DFT results

Crystal & Theory & Remark & Result \\
\hline
reaction Ni(CH2CHCH2)(Cp)* → Ni(CH2CHCH2)* + (Cp)* on Ni/Si-terminated NiSi(010) (axes b < a < c) & rev-vdW-DF2 & - & Ni-C distance in the transition state (breaking bond) 2.44 Å; magnitude of the transition state's imaginary frequency (rigid slab) 70 cm-1; net Bader charge on the adsorbate in the transition state -1.37 e; zero-point correction to the forward barrier -0.01 eV \\
the reaction Ni(CH2CHCH2)2* + H* → Ni(CH2CHCH2)* + CH3CHCH2* on Al-terminated Ni2Al3(10-11) & rev-vdW-DF2 & a lower path, on which other bonds change too, may exist; an earlier saddle may be higher & Ni-C distance in the transition state (breaking bond) 2.51 Å; C-H distance in the transition state (forming bond) 1.50 Å; magnitude of the transition state's imaginary frequency (rigid slab) 855 cm-1; net Bader charge on the adsorbate in the transition state -2.75 e; zero-point correction to the forward barrier -0.02 eV \\